We ran r2SCAN on Y2Pt6Al (C2/m) (-0.75% isotropic strain within the (001) plane) and found that its near-Fermi-level density of states (DOS, window half-width ≈ 0.2 eV) is 0.426 states/eV per atom, its elastic strain energy is 1.975 meV/atom and its ⟨σ∥⟩ (tension positive) is -2.402 GPa.

We ran HSE06 on NbCr3Al2C2 (P3m1) (-1% isotropic strain within the (0001) plane) (remark: doubtful: the average over energy may be far from the value at the Fermi level itself, and can even change the other way) and found that its near-Fermi-level density of states (DOS, window half-width ≈ 0.2 eV) is 0.309 states/eV per atom.

We ran r2SCAN-L on TaNbVN3 (P3m1) (+0.5% isotropic strain within the (0001) plane) and found that its near-Fermi-level density of states (DOS, window half-width ≈ 0.2 eV) is 0.092 states/eV per atom.

When La2Mo2C3 (C2/m) (+1.5% isotropic strain within the (100) plane) is calculated with optB88-vdW (remark: doubtful: the average over energy may be far from the value at the Fermi level itself, and can even change the other way), the near-Fermi-level density of states (DOS, window half-width ≈ 0.2 eV) is 0.428 states/eV per atom.

When Ag4NiIn3 (P2/m) (+3% isotropic strain within the (100) plane) is calculated with PBEsol, the near-Fermi-level density of states (DOS, window half-width ≈ 0.2 eV) is 0.347 states/eV per atom, the elastic strain energy is 11.43 meV/atom and the ⟨σ∥⟩ (tension positive) is 3.259 GPa.

When Sc3NiZn2 (P-3m1) (pressure: 6 GPa) is calculated with HSE06, the near-Fermi-level density of states (DOS, window half-width ≈ 0.2 eV) is 0.451 states/eV per atom.

We ran PBEsol on Ba4Co2AuZn (P-6m2) (lattice fixed to that of Ba4Rh2AuZn) and found that its near-Fermi-level density of states (DOS, window half-width ≈ 0.2 eV) is 1.118 states/eV per atom, its spin polarisation near the Fermi level is -24.04 % and its highest spin magnetic moment among all atomic sites is 1.167 Bohr magnetons.

We ran rev-vdW-DF2 on VHfCN (R3m) (+1.5% uniaxial strain along [1-100], other dimensions held) and found that its near-Fermi-level density of states (DOS, window half-width ≈ 0.2 eV) is 0.471 states/eV per atom and its mean Fermi velocity ⟨vF⟩ is 3.830 10⁵ m/s.